Computed values

Within ωB97M-V//ωB97X-D3(BJ), the reactant complex of the gas-phase reaction MoO2Br2 + Si(OH)(NH2)3 → MoO2(OSi(NH2)3)Br + HBr (singlet; second reactant: a molecular model of a silanol on nitride; surface modeled: silicon nitride) (remark: not checked against measurements) is found to have an enthalpy at 298 K relative to the separated reactants of -89.8 kJ/mol.
Within ωB97M-V//ωB97X-D3(BJ), the reactant complex of the gas-phase ligand exchange Ti(CH3)Cl3 + AlH3 → TiHCl3 + AlH2(CH3) (singlet) (remark: not checked against measurements) is found to have an enthalpy at 298 K relative to the separated reactants of -80.9 kJ/mol.
the reactant complex of the gas-phase reaction HfCp2Cl2 + B(OH)(OSiH3)2 → Hf(OB(OSiH3)2)CpCl2 + CpH (singlet; second reactant: a molecular model of boron's hydroxyl; surface modeled: silica) was studied in PBE0-D3(BJ)//ωB97X-D3(BJ) (remark: not checked against measurements), where its enthalpy at 298 K relative to the separated reactants equals -32.3 kJ/mol.
the product complex (PC) for the ligand exchange Ga(CH3)3(g) + BH3(g) → GaH(CH3)2(g) + BH2CH3(g) (spin-zero state) was studied in ωB97M-V//ωB97X-D3(BJ) (remark: not checked against measurements), where its enthalpy at 298 K relative to the separated reactants equals -139.0 kJ/mol.
Within PW6B95-D3(BJ)//ωB97X-D3(BJ), the product complex of the gas-phase protolysis RuCp2 + CH3OH → Ru(CH3O)Cp + CpH (spin-zero state) (remark: not checked against measurements) is found to have an enthalpy at 298 K relative to the separated reactants of 148.7 kJ/mol.
Within r²SCAN-D4//ωB97X-D3(BJ), an intermediate species in the vapor-phase ligand exchange of InF3 with AlCl3 producing InClF2 and AlCl2F (singlet, both breaking and forming bonds present) (remark: not checked against measurements) is found to have an enthalpy at 298 K relative to the separated reactants of -211.9 kJ/mol.
the reactant-side complex along the gas-phase abstraction path from Al(C2H5)3 + OH to Al(C2H4)(C2H5)2 + H2O (S = 1/2) was studied in PBE0-D3(BJ)//ωB97X-D3(BJ) (remark: not checked against measurements), where its enthalpy at 298 K relative to the separated reactants equals -256.7 kJ/mol.
Within ωB97M-V//ωB97X-D3(BJ), the reactant complex of the gas-phase insertion Ta(CH3)3Cl2 + SiH2 → Ta(SiH2Cl)(CH3)3Cl (singlet) (remark: not checked against measurements) is found to have an enthalpy at 298 K relative to the separated reactants of -70.8 kJ/mol.